Calculated properties

MACE-MPA-0 (machine-learned potential) predicts that NaLiTaNbO6 in R3 has an E_form of -2.72 eV per atom.
MACE-MPA-0 (machine-learned potential) predicts that BN2Sc in P-6m2 (remark: doubtful: it includes the strain energy of another functional's geometry) has an E_form of 0.13 eV per atom.